Calculations on Y2VN2O2 [P-6m2] (at 2.5 GPa) with HSE06 hybrid DFT yield a calculated band gap E<sub>g</sub> of 0.00 eV.
Calculations on Nb1 S4 V1 [#187] with HSEsol yield a calculated band gap E<sub>g</sub> of 0.00 eV.
With HSE06@PBE, we obtain for B3 Cd4 O10 Sb1 [#8] (ε<sub>biax</sub> = -3% in the (010) plane, all other strains zero) a calculated band gap E<sub>g</sub> of 2.80 eV.
With GW (G0W0 from PBEsol), we obtain for ordered Ge<sub>0.5</sub>Si<sub>0.5</sub>O<sub>2</sub> [#65] (cell parameters taken from SnSiO<sub>4</sub>) a calculated band gap E<sub>g</sub> of 2.95 eV.
With HSE06+D4, we obtain for SrAuAs [P63/mmc] (+1.5% biaxial strain in the (10-10) plane) (remark: doubtful: the step to a band edge, which was taken from another method's bands, may not hold here) a calculated band gap E<sub>g</sub> of 0.00 eV.
With GW (G0W0 from PBE), we obtain for sodium chloride a calculated band gap E<sub>g</sub> of 7.96 eV. In experiments on it, the band gap is 9.0 eV (approximate value).
With HSE06@PBE, we obtain for Al3PAsSb [P3m1] (-1.5% biaxial strain in the (0001) plane) a calculated band gap E<sub>g</sub> of 0.90 eV.
Calculations on Al1 Ga1 In1 P3 [#156] with DFT (PBE) yield a calculated band gap E<sub>g</sub> of 1.16 eV.